r2SCAN+rVV10, with independent particles run on monoclinic Bi5Sn2Na4 (space group P2/m) finished: extinction coefficient k of the film at 193 nm = 1.93, Re(ñ) of the film at 193 nm = 0.94